Calculations on the etch step (*Ge)(*Si)(*SiH)SiH + H(g) → (*Si)(*SiH)SiH2 + *Ge• (H• breaking the Si-Ge back bond, from the Si side; Ge in place of one of the site's Si neighbours) on Si(100)-(2×1) surface with every surface dimer terminated by one H per atom (lateral cell area of 1.18 nm²) with r2SCAN+rVV10 yield a Si-H distance of the newly formed bond in the product of 1.50 Å.